AsB2Ir5Mg2 in P4/mbm; r2SCAN; V/N: 13 Å³ per atom
C3Ti2V2 in C2/m, (31-1) facet; r²SCAN+rVV10; surface energy per unit area: 2.4 J m-2